{"compound": "Cs5CuSb2", "space_group": "R-3m, #166", "method": "r2SCAN+D3(BJ)-ATM", "mean electronic relative permittivity": 6.295, "long-wavelength refractive index (mean over directions)": 2.509}
{"compound": "Au2Al2SeS3", "space_group": "P1", "method": "DFT-r2SCAN", "mean electronic relative permittivity": 7.908, "long-wavelength refractive index (mean over directions)": 2.812}
{"compound": "Ca6HfS8", "space_group": "Fm-3m, #225", "method": "AK13", "mean electronic relative permittivity": 4.101, "long-wavelength refractive index (mean over directions)": 2.025, "birefringence (extraordinary less ordinary index)": 0.000}
{"compound": "FrCsAgInCl6", "space_group": "F-43m, #216", "method": "r2SCAN+D3(BJ)", "mean electronic relative permittivity": 3.456, "long-wavelength refractive index (mean over directions)": 1.859, "birefringence (extraordinary less ordinary index)": 0.000}
{"compound": "GaAlInB2N5", "space_group": "Cm, #8", "method": "DFT-r2SCAN", "mean electronic relative permittivity": 5.490, "long-wavelength refractive index (mean over directions)": 2.343}
{"compound": "Na2LaBiS4", "space_group": "P2/m", "method": "SOGGA", "mean electronic relative permittivity": 6.699, "long-wavelength refractive index (mean over directions)": 2.588}
{"compound": "LiHSe", "space_group": "Cc, #9", "method": "DFT-r2SCAN", "mean electronic relative permittivity": 3.293, "long-wavelength refractive index (mean over directions)": 1.815}
{"compound": "RbKPo", "space_group": "I-4m2, #119", "method": "DFT-r2SCAN", "mean electronic relative permittivity": 3.537, "long-wavelength refractive index (mean over directions)": 1.881}